Crystal & Space group & Case & Theory & Remark & Result \\
\hline
Ga2TeS & - & Zn substituting for Ga (next to 1 Ga and 3 Te) in a sheet, 1 in 18 & r2SCAN & - & substitution energy 0.59 eV \\
Al2PAs & P1 & Si substituting for As (site 4 of 4), 1 in 8 & LDA & doubtful: the moment doesn't fit the electron count, so bands are partly filled on this k-mesh & net spin moment of the cell 0.545 μB; largest spin moment on one atom 0.188 μB \\
monoclinic Sc$_{4}$ZrRh & C2/m, No. 12 & - & PET-OMat-S (machine-learned potential) & - & formation energy -0.32 eV per atom \\
CaRu2Ga3 & Cmcm & (110) surface, 18.1 Å film & mTASK & - & work function 3.42 eV \\
Zr4WZn3 & P4/mmm & (110) surface, 4.7 Å film & MACE-MPA-0 (machine-learned potential) & - & surface energy 1.61 J/m² \\
monoclinic Mg$_{2}$Cd$_{5}$ZnS$_{8}$ & Cm, No. 8 & point defect Vac$_\text{S}^{0}$ (site 6 of 8), 32-atom cell, chemical potentials of the pure elements & PBEsol & doubtful: it relaxed to a cell whose proportions differ from the given one's by over 8% & formation energy 3.14 eV \\
monoclinic PtI$_{3}$ & C2/c, No. 15 & - & r2SCANh & - & calculated band gap 0.99 eV \\
rhombohedral Ga$_{5}$Al$_{2}$Sb$_{7}$ & R3m, No. 160 & point defect Vac$_\text{Ga}^{0}$ (site 4 of 5), periodic cell with 42 atoms & PBEsol+D3(BJ) & - & calculated gap between filled and empty levels 0.000 eV \\
FrAg2CuTe2 & C2/m & - & PBEsol & - & hole mass (harmonic mean over directions) 0.467 m_e \\
hexagonal YPtP & P-6m2, No. 187 & point defect Hf$_\text{Y}$, substitution level 1/12 & rMS-RPBEl & - & density of states within about 0.4 eV of the Fermi level 0.362 states/eV per atom \\
(10-10)-oriented trigonal Ti$_{3}$IrCo$_{2}$ surface & P-3m1, No. 164 & t$_{film}$ = 7.3 Å & PBEsol+DMFT & - & largest lasting moment of a d shell in the paramagnet 0.426 μB; largest instantaneous moment of a d shell 1.645 μB; mass enhancement of the quasiparticles 1.308 \\
monoclinic CoCrP$_{2}$ & P2$_{1}$/m, No. 11 & - & PET-OMat-S (machine-learned potential) & - & volume 11.8 Å³ per atom \\